DFT results

In4(P2S6)3 (P21/c) by r2SCAN+rVV10 -> E_f -0.5 eV atom⁻¹